DFT results

crystal & case & method & remark & quadrupole coupling C_Q of ¹¹⁵In [MHz] & field-gradient asymmetry η \\
\hline
amorphous InGaZnO4 (cooled at 270 K/ps) & In atom (bonded to 5 O at 2.04 to 2.25 Å), defect-free, quenched sample 6 & DFT-r2SCAN & such values missed their lab check, which had only other elements; a learned potential made the glass & 214 & 0.73 \\